Relaxed structures from a DFT study of these cases:
- an N dangling bond (backed by two Si) with Se in place of the N near the interface of Si3N4 on the polar faces of Al0.25Ga0.75N
- an N dangling bond (backed by two Si) near the interface of Si3N4 on the polar faces of Al0.25Ga0.75N

They can include metastable forms and reference structures, such as a clean host or a free molecule. Learned potentials proposed many of the starting structures, and made any amorphous part.

A periodic cell (Al20Ga55H20N145SeSi50, charge +4), relaxed in r2SCAN:
291
Lattice="11.4786 0 0 -0.4415 11.4701 0 -0.3003 -0.2072 23.7841" pbc="T T T"
H 7.266 10.309 0.017
N 10.199 1.2 0.465
N 0.042 6.634 0.538
N 9.175 4.407 0.682
N 6.989 1.983 0.813
N 3.832 2.715 0.835
N 0.745 3.523 0.841
N 6.082 5.026 0.764
N 2.128 8.902 0.83
N 10.564 9.684 0.81
N 4.302 11.083 0.78
N 8.3 7.368 0.917
N 5.242 8.045 0.901
N 1.64 0.43 0.982
N 3.09 5.802 0.986
N 7.466 10.422 0.999
Ga 8.753 2.503 1.252
Ga 10.131 7.864 1.335
Al 9.247 10.964 1.313
Ga 6.539 0.264 1.436
Al 0.382 1.697 1.366
Ga 5.681 3.201 1.414
Ga 10.947 4.878 1.411
Ga 1.77 7.069 1.389
Al 0.833 10.17 1.415
Ga 3.385 0.899 1.459
Ga 2.564 4.071 1.47
Ga 7.835 5.573 1.451
Al 4.784 6.28 1.456
Ga 6.987 8.632 1.547
Ga 3.904 9.33 1.502
N 8.793 2.515 3.247
N 9.23 10.939 3.226
N 0.364 1.754 3.271
N 10.968 4.847 3.314
N 10.107 7.845 3.287
N 0.866 10.086 3.316
N 6.53 0.21 3.373
N 3.489 0.957 3.391
N 5.664 3.32 3.36
N 2.579 4.064 3.406
N 7.825 5.548 3.366
N 4.818 6.33 3.365
N 1.741 7.115 3.366
N 6.949 8.614 3.449
N 3.899 9.326 3.419
Ga 1.685 0.447 3.942
Ga 10.098 1.237 3.944
Ga 7.003 2.014 3.941
Al 3.044 5.834 3.943
Ga 10.547 9.652 3.929
Ga 3.906 2.757 3.997
Ga 0.802 3.521 3.973
Ga 9.202 4.29 3.954
Al 6.091 5.06 3.977
Ga -0.034 6.611 3.994
Ga 8.335 7.345 3.976
Al 5.218 8.085 4.015
Al 2.143 8.864 4
Ga 7.461 10.433 3.97
Ga 4.349 11.144 4.041
N 1.701 0.463 5.904
N 10.105 1.232 5.892
N 6.994 1.962 5.905
N 3.897 2.753 5.936
N 0.783 3.545 5.923
N 9.258 4.302 5.9
N 6.108 5.048 5.859
N 3 5.846 5.856
N -0.023 6.561 5.939
N 8.342 7.364 5.91
N 5.193 8.133 5.892
N 2.168 8.855 5.899
N 10.546 9.655 5.877
N 7.429 10.46 5.918
N 4.373 11.135 5.99
Al 6.555 0.216 6.528
Ga 8.77 2.503 6.509
Ga 5.675 3.264 6.529
Ga 2.573 4.056 6.529
Al 10.988 4.806 6.518
Ga 7.88 5.562 6.49
Ga 4.777 6.326 6.516
Al 1.724 7.1 6.496
Ga 10.121 7.877 6.523
Ga 6.981 8.646 6.492
Al 3.897 9.368 6.524
Ga 9.22 10.918 6.533
Ga 3.46 0.965 6.57
Ga 0.391 1.74 6.562
Ga 0.837 10.147 6.553
N 6.545 0.219 8.439
N 11.002 4.794 8.419
N 7.835 5.56 8.431
N 1.731 7.099 8.389
N 6.949 8.631 8.437
N 3.928 9.336 8.421
N 3.434 1.005 8.547
N 0.43 1.704 8.539
N 8.769 2.505 8.456
N 5.635 3.288 8.491
N 2.618 4.01 8.495
N 4.829 6.322 8.476
N 10.12 7.914 8.468
N 0.859 10.199 8.532
N 9.226 10.919 8.488
Ga 9.21 4.316 9.008
Al 6.11 5.04 9.027
Ga -0.033 6.605 9.023
Ga 8.325 7.374 8.986
Al 5.231 8.094 9.019
Ga 10.099 1.237 9.098
Ga 6.989 2.007 9.069
Al 3.908 2.765 9.098
Ga 0.847 3.521 9.127
Ga 3.028 5.821 9.083
Ga 2.16 8.859 9.108
Ga 7.444 10.406 9.056
Ga 4.324 11.133 9.051
Al 1.725 0.458 9.171
Ga 10.57 9.693 9.171
N 9.201 4.319 10.947
N 6.131 5.012 10.925
N 8.355 7.409 10.9
N 5.22 8.091 10.915
N 3.915 2.772 11.024
N 2.976 5.843 11.046
N -0.015 6.639 10.961
N 7.452 10.412 11.024
N 4.283 11.05 11.03
N 1.713 0.466 11.134
N 10.084 1.298 11.054
N 7.048 1.993 11.053
N 0.824 3.504 11.145
N 2.186 8.803 11.084
N 10.576 9.757 11.205
Ga 6.511 0.177 11.531
Al 8.795 2.579 11.539
Ga 10.969 4.868 11.512
Ga 7.865 5.646 11.497
Ga 4.796 6.28 11.536
Ga 6.99 8.607 11.543
Ga 3.511 0.977 11.645
Ga 5.695 3.252 11.618
Ga 10.105 7.908 11.582
Al 3.931 9.257 11.599
Al 0.357 1.72 11.664
Al 1.673 7.069 11.667
Ga 9.152 11.019 11.719
Ga 2.605 4.067 11.762
Ga 0.951 10.111 11.855
H 0.215 1.556 13.249
N 6.153 0.017 13.379
H 3.995 1.208 13.35
N 8.958 2.948 13.369
N 8.074 5.82 13.413
N 5.022 6.112 13.45
N 10.762 5.195 13.494
N 9.991 7.816 13.489
N 6.973 8.32 13.45
N 1.393 7.123 13.557
N 4.055 8.683 13.561
N 5.572 3.165 13.718
N 2.955 4.29 13.676
N 9.024 -0.022 13.798
N 1.579 9.804 13.811
H -0.048 4.519 13.886
Si 9.114 4.585 13.854
H 6.543 3.379 13.969
Si 8.387 7.451 13.995
Si 5.491 7.633 14.042
H 4.233 9.612 13.976
Si -0.222 6.843 14.126
Si 4.584 4.658 14.216
Si 5.446 1.318 14.329
H 0.412 2.662 14.295
Si 2.384 8.323 14.31
H 9.338 10.96 14.335
Si 8.841 1.691 14.515
Si 6.966 11.135 14.478
N 7.213 1.369 15.039
N 0.524 3.383 15.03
Si 2.148 3.918 15.14
Si 0.892 10.573 15.1
N 1.518 0.783 15.349
N 10.666 10.617 15.518
N 4.628 0.446 15.739
N 10.083 1.798 15.74
N 3.335 2.741 15.697
N 8.457 7.859 15.71
N 5.688 7.644 15.757
N 6.567 10.168 15.789
N 4.712 4.831 15.947
N -0.402 6.777 15.875
Se 8.478 4.341 16.012
N 2.807 8.026 16.011
Si -0.105 0.774 16.11
Si 3.002 1.16 16.124
Si 10.617 3.393 16.077
N 1.952 5.264 16.258
Si 7.028 8.58 16.304
N 1.277 10.006 16.745
Si 4.532 3.341 16.824
Si 9.786 7.567 16.754
Si 4.374 7.915 16.754
Si 5.253 10.871 16.763
H 6.412 2.053 16.925
Si 0.495 5.766 17.008
Si 3.453 5.396 17.065
Si -0.375 10.182 17.143
N 4.226 9.574 17.363
N 11.071 4.225 17.471
Si 2.497 9.157 17.461
N 5.665 2.336 17.562
N -0.148 0.308 17.844
N 2.568 1.347 17.77
H 6.803 6.068 17.757
N 10.285 8.907 17.791
N 6.823 0.123 18.021
N 3.488 3.993 18.044
N 9.411 6.457 18
N 4.059 6.7 17.964
N 7.077 8.767 18.014
H 1.94 0.643 18.133
N 0.621 6.752 18.442
H 8.694 2.159 18.646
Si 7.936 5.996 18.691
Si 7.356 10.368 18.733
Si 2.679 2.714 18.79
Si 10.065 3.889 18.937
Si 5.87 1.271 19.018
N 9.658 2.213 18.961
N 8.376 4.44 19.247
N 2.114 8.846 19.193
Si 10.363 0.686 19.268
Si 10.605 6.51 19.256
N 8.969 10.68 19.344
Si 10.095 9.312 19.478
Si 6.507 8.137 19.583
Si 4.29 6.276 19.689
N 4.972 -0.099 19.813
N 1.335 3.02 19.847
Si 1.624 7.264 19.789
N 3.872 2.26 19.919
N 10.973 4.971 19.939
N 5.437 4.9 20.014
N 2.579 5.858 20.141
N 7.515 6.887 20.135
N 4.9 7.921 20.131
N 6.412 2.473 20.217
N 9.892 7.777 20.177
N 6.644 9.762 20.18
Si 7.119 4.038 20.32
N 2.137 0.312 20.356
N -0.039 9.878 20.446
Si 1.716 10.057 20.437
Si 1.165 4.649 20.491
Si 3.772 0.72 20.65
Si 4.897 3.365 20.603
Si 4.781 9.724 20.671
Si 1.121 1.58 20.917
N 10.983 0.926 20.993
H -0.408 10.677 20.983
N 0.669 7.354 21.382
Si 8.693 7.379 21.365
H 0.166 8.241 21.372
N 3.127 9.868 21.539
Si 7.261 10.112 21.779
N 8.358 0.301 22.001
N 7.34 4.315 22.049
N 0.793 4.827 22.199
N 9.55 6.024 22.215
N 8.224 8.771 22.187
N 4.071 0.937 22.325
H 7.548 0.856 22.301
N 4.49 3.642 22.253
N 5.528 10.144 22.265
Si 9.801 1.259 22.378
N 1.658 2.273 22.411
N 10.109 3.039 22.37
H 5.453 6.135 22.386
Si -0.165 6.232 22.518
Si 8.953 4.4 22.7
Si 5.753 4.75 22.8
Si 4.049 10.823 22.822
Si 3.421 2.404 22.904
Si 0.362 3.345 22.905
H 1.91 8.674 23.593
H 10.204 9.449 23.57
H 7.933 7.314 23.692
H 4.974 7.901 23.665

A periodic cell (Al20Ga55H20N145SeSi50, charge +2, net moment 2 μB), relaxed in r2SCAN:
291
Lattice="11.4786 0 0 -0.4415 11.4701 0 -0.3003 -0.2072 23.7841" pbc="T T T"
H 7.272 10.315 0.019
N 10.198 1.202 0.471
N 0.042 6.634 0.542
N 9.175 4.408 0.682
N 6.989 1.983 0.776
N 3.832 2.717 0.833
N 0.748 3.522 0.841
N 6.084 5.027 0.766
N 2.128 8.902 0.833
N 10.564 9.683 0.814
N 4.303 11.083 0.777
N 8.299 7.371 0.918
N 5.242 8.046 0.901
N 1.639 0.422 0.954
N 3.09 5.805 0.995
N 7.467 10.425 1.003
Ga 8.739 2.497 1.244
Ga 10.132 7.864 1.331
Al 9.249 10.969 1.31
Ga 6.539 0.281 1.424
Ga 3.369 0.894 1.444
Al 0.395 1.681 1.357
Ga 5.692 3.188 1.402
Ga 10.946 4.872 1.405
Ga 7.836 5.572 1.446
Ga 1.764 7.074 1.387
Al 0.837 10.185 1.41
Ga 2.565 4.064 1.466
Al 4.791 6.28 1.453
Ga 6.988 8.638 1.543
Ga 3.904 9.336 1.496
N 8.792 2.516 3.25
N 9.23 10.94 3.227
N 0.363 1.756 3.27
N 10.967 4.847 3.312
N 10.105 7.845 3.287
N 0.865 10.08 3.318
N 6.528 0.21 3.37
N 3.491 0.958 3.385
N 5.662 3.322 3.356
N 2.579 4.064 3.402
N 7.824 5.549 3.365
N 4.817 6.33 3.364
N 1.741 7.114 3.366
N 6.947 8.615 3.449
N 3.898 9.325 3.418
Ga 1.687 0.447 3.926
Ga 10.099 1.242 3.939
Ga 7.001 2.014 3.931
Ga 9.201 4.288 3.949
Al 3.042 5.832 3.941
Ga 10.549 9.653 3.926
Ga 3.907 2.754 3.991
Ga 0.802 3.519 3.968
Al 6.089 5.057 3.971
Ga -0.036 6.611 3.99
Ga 8.334 7.346 3.972
Al 5.216 8.085 4.012
Al 2.141 8.864 3.998
Ga 7.458 10.438 3.965
Ga 4.348 11.147 4.035
N 1.701 0.463 5.898
N 10.105 1.231 5.891
N 6.991 1.962 5.902
N 3.895 2.753 5.933
N 0.781 3.546 5.92
N 9.257 4.304 5.898
N 6.107 5.049 5.855
N 2.999 5.846 5.855
N -0.024 6.562 5.936
N 8.341 7.365 5.907
N 5.191 8.133 5.89
N 2.168 8.854 5.899
N 10.544 9.654 5.876
N 7.427 10.46 5.917
N 4.372 11.133 5.989
Al 6.553 0.216 6.527
Ga 8.768 2.502 6.503
Ga 5.672 3.265 6.524
Ga 2.572 4.053 6.528
Al 10.988 4.806 6.516
Ga 7.878 5.563 6.487
Ga 4.776 6.326 6.516
Al 1.723 7.099 6.497
Ga 10.121 7.877 6.523
Ga 6.979 8.647 6.492
Al 3.896 9.369 6.524
Ga 9.218 10.917 6.531
Ga 3.459 0.966 6.568
Ga 0.391 1.74 6.557
Ga 0.836 10.148 6.55
N 6.543 0.219 8.439
N 8.768 2.505 8.448
N 11.002 4.794 8.412
N 7.832 5.561 8.425
N 1.728 7.099 8.387
N 6.947 8.63 8.436
N 3.926 9.336 8.421
N 3.434 1.003 8.547
N 0.43 1.703 8.534
N 5.632 3.291 8.485
N 2.616 4.009 8.492
N 4.827 6.323 8.473
N 10.119 7.913 8.466
N 0.857 10.198 8.529
N 9.224 10.914 8.485
Ga 9.209 4.319 9.005
Al 6.108 5.042 9.031
Ga -0.035 6.602 9.03
Ga 8.324 7.373 8.991
Al 5.228 8.093 9.024
Ga 10.098 1.234 9.092
Ga 6.987 2.013 9.064
Al 3.907 2.767 9.101
Ga 0.844 3.522 9.132
Ga 3.024 5.819 9.089
Ga 2.157 8.858 9.114
Ga 7.443 10.405 9.06
Ga 4.322 11.132 9.059
Al 1.724 0.457 9.172
Ga 10.569 9.691 9.179
N 9.2 4.322 10.931
N 6.127 5.014 10.923
N 8.353 7.41 10.898
N 5.216 8.092 10.915
N 10.083 1.29 11.04
N 7.047 2.001 11.04
N 3.915 2.773 11.02
N 2.967 5.843 11.04
N -0.019 6.635 10.962
N 7.448 10.412 11.028
N 4.288 11.05 11.043
N 1.711 0.462 11.13
N 0.816 3.501 11.141
N 2.184 8.803 11.085
N 10.576 9.755 11.205
Ga 6.517 0.193 11.522
Al 8.801 2.582 11.525
Ga 10.96 4.866 11.532
Ga 7.865 5.646 11.512
Ga 4.787 6.277 11.547
Ga 3.506 0.981 11.64
Ga 5.692 3.258 11.632
Ga 10.103 7.904 11.601
Ga 6.987 8.602 11.552
Al 3.929 9.253 11.612
Al 0.352 1.716 11.663
Al 1.668 7.067 11.68
Ga 9.152 11.016 11.727
Ga 2.594 4.07 11.784
Ga 0.951 10.107 11.876
H 0.206 1.527 13.24
N 8.965 2.936 13.335
N 6.175 0.075 13.384
H 3.977 1.206 13.359
N 8.071 5.811 13.409
N 4.996 6.118 13.449
N 10.752 5.188 13.502
N 9.993 7.827 13.498
N 6.974 8.316 13.453
N 1.381 7.134 13.556
N 4.056 8.692 13.563
N 5.556 3.17 13.712
N 2.927 4.271 13.664
N 9.024 -0.027 13.799
N 1.586 9.819 13.813
H -0.055 4.518 13.902
Si 9.088 4.57 13.869
H 6.519 3.391 13.988
Si 8.392 7.433 13.996
Si 5.488 7.621 14.043
H 4.22 9.61 14.002
Si -0.229 6.843 14.132
Si 4.538 4.666 14.203
H 0.39 2.654 14.31
Si 2.375 8.322 14.32
H 9.341 10.96 14.34
Si 5.385 1.335 14.351
Si 8.846 1.706 14.501
Si 6.971 11.118 14.487
N 7.199 1.351 15.013
N 0.511 3.371 15.043
Si 2.149 3.893 15.128
Si 0.894 10.581 15.105
N 1.513 0.789 15.354
N 10.667 10.618 15.522
N 4.617 0.421 15.745
N 10.074 1.791 15.736
N 3.354 2.716 15.695
N 8.457 7.855 15.713
N 5.684 7.642 15.757
N 6.561 10.16 15.79
N 4.691 4.829 15.937
N -0.404 6.774 15.879
Se 8.448 4.295 15.994
N 2.8 8.031 16.009
Si -0.107 0.778 16.113
Si 2.992 1.158 16.148
Si 10.589 3.403 16.085
N 1.939 5.247 16.248
Si 7.029 8.569 16.307
Si 4.521 3.338 16.825
Si 9.786 7.562 16.761
Si 4.365 7.915 16.75
N 1.281 10.016 16.75
Si 5.243 10.855 16.776
H 6.405 2.055 16.923
Si 0.493 5.751 17.01
Si 3.434 5.391 17.054
Si -0.373 10.185 17.148
N 4.236 9.563 17.386
N 11.074 4.218 17.48
Si 2.502 9.155 17.454
N 5.67 2.348 17.565
N -0.157 0.312 17.844
N 2.567 1.345 17.789
H 6.805 6.07 17.754
N 10.289 8.911 17.797
N 6.836 0.124 18.016
N 3.483 3.994 18.045
N 9.415 6.461 18.004
N 4.048 6.694 17.957
N 7.084 8.769 18.014
H 2.007 0.613 18.199
N 0.619 6.748 18.444
H 8.687 2.167 18.671
Si 7.943 5.996 18.681
Si 7.362 10.367 18.733
Si 2.667 2.724 18.793
Si 10.066 3.898 18.935
Si 5.891 1.275 19.011
N 9.656 2.218 18.969
N 8.372 4.44 19.246
N 2.11 8.848 19.193
Si 10.362 0.689 19.27
Si 10.596 6.523 19.255
N 8.971 10.682 19.355
Si 10.102 9.312 19.489
Si 6.508 8.134 19.581
Si 4.284 6.277 19.68
N 4.973 -0.076 19.81
N 1.308 3.026 19.837
Si 1.622 7.266 19.79
N 10.959 4.984 19.948
N 3.833 2.287 19.953
N 5.433 4.904 20.018
N 2.576 5.86 20.144
N 7.517 6.885 20.13
N 4.9 7.921 20.127
N 6.404 2.477 20.222
N 9.905 7.787 20.198
N 6.641 9.763 20.177
Si 7.112 4.043 20.314
N 2.139 0.317 20.365
N -0.032 9.889 20.448
Si 1.718 10.063 20.436
Si 1.151 4.653 20.486
Si 4.894 3.37 20.606
Si 3.773 0.735 20.651
Si 4.78 9.733 20.663
Si 1.123 1.59 20.916
N 10.984 0.93 20.997
H -0.397 10.693 20.979
N 0.688 7.364 21.401
Si 8.695 7.386 21.359
H 0.173 8.244 21.38
N 3.133 9.872 21.535
Si 7.258 10.11 21.778
N 8.36 0.297 22.011
N 7.343 4.32 22.047
N 0.79 4.832 22.201
N 9.549 6.03 22.224
N 8.211 8.767 22.194
N 4.071 0.941 22.328
N 4.496 3.649 22.261
N 5.528 10.147 22.264
H 7.558 0.842 22.353
Si 9.804 1.258 22.376
N 1.663 2.289 22.403
N 10.11 3.041 22.376
H 5.459 6.138 22.394
Si -0.164 6.238 22.511
Si 8.955 4.404 22.696
Si 5.759 4.749 22.798
Si 4.048 10.827 22.814
Si 3.421 2.409 22.898
Si 0.367 3.348 22.901
H 1.905 8.676 23.596
H 10.206 9.453 23.574
H 7.936 7.323 23.692
H 4.977 7.905 23.665

A periodic cell (Al20Ga55H20N145SeSi50), relaxed in r2SCAN:
291
Lattice="11.4786 0 0 -0.4415 11.4701 0 -0.3003 -0.2072 23.7841" pbc="T T T"
H 7.277 10.314 0.017
N 10.202 1.206 0.471
N 0.049 6.636 0.543
N 9.18 4.413 0.682
N 6.994 1.986 0.78
N 3.837 2.72 0.833
N 0.754 3.525 0.839
N 6.092 5.031 0.769
N 2.13 8.902 0.833
N 10.566 9.684 0.814
N 4.308 11.085 0.773
N 1.639 0.421 0.939
N 3.106 5.81 0.942
N 8.307 7.373 0.918
N 5.247 8.047 0.905
N 7.471 10.427 1.001
Ga 8.746 2.501 1.237
Al 0.408 1.682 1.35
Ga 10.144 7.861 1.326
Al 9.253 10.972 1.304
Ga 6.54 0.282 1.417
Ga 3.362 0.898 1.432
Ga 5.692 3.192 1.395
Ga 10.957 4.877 1.399
Ga 7.839 5.575 1.444
Al 4.767 6.274 1.447
Ga 1.797 7.054 1.371
Al 0.843 10.192 1.404
Ga 2.583 4.102 1.453
Ga 6.99 8.636 1.537
Ga 3.905 9.335 1.488
N 8.793 2.517 3.247
N 9.231 10.94 3.224
N 0.361 1.757 3.266
N 10.968 4.848 3.31
N 10.106 7.845 3.286
N 0.864 10.078 3.316
N 6.529 0.209 3.365
N 3.493 0.957 3.378
N 5.664 3.323 3.353
N 2.578 4.059 3.4
N 7.827 5.549 3.366
N 4.826 6.332 3.368
N 1.739 7.115 3.367
N 6.95 8.616 3.445
N 3.898 9.323 3.414
Ga 1.686 0.447 3.913
Ga 10.1 1.244 3.935
Ga 7 2.015 3.924
Ga 9.205 4.288 3.946
Al 3.044 5.831 3.921
Ga 10.55 9.652 3.921
Ga 3.904 2.756 3.982
Ga 0.808 3.519 3.961
Al 6.089 5.059 3.969
Ga -0.029 6.612 3.986
Ga 8.335 7.346 3.97
Al 5.217 8.081 4.006
Al 2.139 8.858 3.991
Ga 7.458 10.438 3.96
Ga 4.346 11.146 4.027
N 2.998 5.844 5.846
N 1.694 0.46 5.887
N 10.099 1.227 5.888
N 6.988 1.958 5.895
N 3.894 2.751 5.925
N 0.777 3.544 5.916
N 9.254 4.3 5.896
N 6.106 5.044 5.854
N -0.029 6.558 5.936
N 8.338 7.362 5.907
N 5.19 8.131 5.885
N 2.164 8.852 5.893
N 10.539 9.652 5.873
N 7.424 10.457 5.911
N 4.369 11.13 5.979
Al 6.548 0.213 6.523
Ga 8.762 2.498 6.505
Ga 5.669 3.258 6.525
Ga 2.57 4.052 6.52
Al 10.985 4.802 6.516
Ga 7.874 5.558 6.489
Ga 4.773 6.321 6.51
Al 1.721 7.096 6.49
Ga 10.118 7.874 6.524
Ga 6.976 8.646 6.492
Al 3.893 9.366 6.518
Ga 0.833 10.146 6.546
Ga 9.213 10.915 6.533
Ga 3.453 0.965 6.558
Ga 0.387 1.738 6.553
N 6.535 0.213 8.426
N 8.757 2.498 8.447
N 10.994 4.79 8.411
N 7.826 5.554 8.425
N 1.723 7.094 8.381
N 6.941 8.627 8.434
N 3.919 9.327 8.407
N 3.421 1.001 8.521
N 0.42 1.7 8.525
N 5.628 3.281 8.482
N 2.609 4.006 8.483
N 4.824 6.316 8.468
N 10.114 7.909 8.465
N 0.848 10.192 8.52
N 9.213 10.91 8.484
Ga 9.202 4.309 9.012
Al 6.102 5.031 9.034
Ga -0.04 6.598 9.03
Ga 8.317 7.369 8.993
Al 5.221 8.089 9.022
Ga 10.09 1.229 9.099
Ga 6.977 1.995 9.082
Al 3.897 2.756 9.1
Ga 0.84 3.517 9.132
Ga 3.019 5.814 9.089
Ga 2.153 8.855 9.111
Ga 7.428 10.407 9.074
Ga 4.307 11.132 9.056
Al 1.719 0.453 9.168
Ga 10.56 9.691 9.186
N 9.192 4.308 10.935
N 6.119 4.998 10.924
N 8.346 7.399 10.896
N 5.209 8.084 10.909
N 10.072 1.286 11.04
N 3.9 2.764 11.001
N 2.961 5.838 11.037
N -0.024 6.629 10.959
N 7.43 10.409 11.033
N 4.256 11.044 10.995
N 1.688 0.453 11.098
N 7.035 1.975 11.053
N 0.81 3.495 11.136
N 2.176 8.798 11.079
N 10.56 9.751 11.205
Al 8.787 2.567 11.549
Ga 10.954 4.858 11.537
Ga 7.856 5.634 11.518
Ga 6.461 0.159 11.577
Ga 5.671 3.229 11.627
Ga 4.782 6.269 11.552
Ga 10.096 7.899 11.602
Ga 6.981 8.597 11.555
Al 3.926 9.263 11.605
Ga 3.479 0.966 11.704
Al 0.348 1.705 11.655
Al 1.665 7.064 11.681
Ga 2.598 4.055 11.782
Ga 9.129 11.02 11.753
Ga 0.943 10.112 11.867
H 0.223 1.525 13.234
H 3.753 1.126 13.287
N 6.077 -0.031 13.403
N 8.96 2.926 13.351
N 8.075 5.801 13.405
N 6.974 8.291 13.445
N 10.755 5.187 13.497
N 5.004 6.101 13.45
N 9.992 7.821 13.497
N 1.383 7.138 13.554
N 4.053 8.679 13.553
N 5.561 3.132 13.718
N 2.93 4.273 13.66
N 9.019 -0.015 13.787
N 1.579 9.819 13.811
H -0.051 4.52 13.901
Si 9.089 4.559 13.879
H 4.255 9.615 13.944
H 6.527 3.383 13.962
Si 8.391 7.42 13.997
Si 5.487 7.612 14.04
Si -0.226 6.843 14.133
Si 4.541 4.648 14.207
H 0.399 2.667 14.313
Si 2.381 8.33 14.317
H 9.317 10.961 14.339
Si 5.585 1.314 14.421
Si 6.95 11.157 14.462
Si 8.82 1.719 14.557
N 0.52 3.391 15.036
N 7.243 1.35 15.11
Si 2.156 3.904 15.13
Si 0.904 10.592 15.107
N 1.529 0.798 15.362
N 10.678 10.631 15.525
N 10.098 1.809 15.749
N 3.353 2.741 15.71
N 8.463 7.858 15.71
N 4.65 0.459 15.762
N 5.691 7.648 15.753
N 6.585 10.17 15.784
N 4.705 4.834 15.938
N -0.392 6.785 15.88
Se 8.482 4.336 15.995
N 2.809 8.043 16.007
Si -0.093 0.791 16.119
Si 3.019 1.175 16.14
Si 10.599 3.423 16.084
N 1.949 5.262 16.249
Si 7.037 8.585 16.297
Si 4.374 7.928 16.746
Si 4.533 3.344 16.833
Si 9.792 7.567 16.762
N 1.29 10.022 16.752
Si 5.271 10.865 16.771
H 6.417 2.061 16.911
Si 0.504 5.763 17.017
Si 3.445 5.398 17.053
Si -0.364 10.192 17.15
N 4.25 9.576 17.381
N -0.382 4.224 17.484
Si 2.515 9.166 17.454
N 5.695 2.366 17.571
H 6.816 6.074 17.747
N -0.143 0.318 17.849
N 2.591 1.354 17.788
N 10.297 8.918 17.797
N 6.856 0.126 18.026
N 9.423 6.469 18.003
N 4.06 6.703 17.953
N 7.089 8.773 18.011
N 3.496 4.008 18.054
H 2.041 0.615 18.199
N 0.625 6.762 18.452
H 8.739 2.169 18.554
Si 7.952 6.007 18.677
Si 7.377 10.368 18.733
Si 2.674 2.736 18.791
Si 10.075 3.912 18.932
Si 5.92 1.284 19.005
N 9.664 2.226 18.971
N 8.377 4.447 19.241
N 2.124 8.858 19.194
Si 10.37 0.695 19.267
Si 10.592 6.543 19.259
N 8.983 10.686 19.36
Si 10.117 9.31 19.499
Si 6.514 8.133 19.578
Si 4.288 6.285 19.677
N 4.985 -0.056 19.809
N 1.305 3.036 19.827
Si 1.627 7.277 19.801
N 10.955 4.998 19.948
N 3.821 2.309 19.974
N 5.437 4.913 20.023
N 2.583 5.866 20.14
N 7.513 6.881 20.128
N 4.904 7.931 20.125
N 6.408 2.487 20.226
N 9.922 7.8 20.211
N 6.649 9.764 20.175
Si 7.117 4.055 20.309
N 2.151 0.331 20.366
N -0.014 9.906 20.443
Si 1.728 10.075 20.433
Si 1.146 4.664 20.479
Si 4.9 3.38 20.608
Si 3.783 0.751 20.651
Si 4.79 9.745 20.657
Si 1.133 1.604 20.91
N 10.993 0.946 20.995
H -0.375 10.717 20.962
Si 8.706 7.396 21.342
N 0.725 7.378 21.424
H 0.183 8.241 21.382
N 3.145 9.886 21.531
Si 7.267 10.11 21.775
N 8.37 0.301 22.009
N 7.351 4.327 22.047
N 0.79 4.837 22.194
N 9.556 6.04 22.225
N 8.212 8.768 22.195
H 7.566 0.847 22.343
N 4.08 0.951 22.33
N 4.511 3.655 22.266
N 5.537 10.159 22.262
Si 9.812 1.267 22.369
N 1.673 2.302 22.398
N 10.114 3.047 22.378
H 5.473 6.149 22.399
Si -0.15 6.249 22.506
Si 8.964 4.416 22.693
Si 5.766 4.758 22.8
Si 4.055 10.835 22.808
Si 3.428 2.42 22.897
Si 0.377 3.358 22.899
H 1.905 8.673 23.595
H 10.209 9.453 23.574
H 7.946 7.325 23.691
H 4.976 7.897 23.668
